Simulation summary

compound; system; method; remark; length of the Ta–H bond [Å]; shortest Ta-Ta bond distance [Å]; d_max(Ta–Ta) [Å]
clean Ta(110) surface; "surface Ta atom (bonded to H and 10 Ta; level with the adsorbate-free surface's top heavy atom; one of 2 alike) beside reacted HF (split into F (on Ta) and H (on Ta)), coverage 0.81 per nm²"; r²SCAN+rVV10; other products may be lower; 2.01; 2.77; 3.30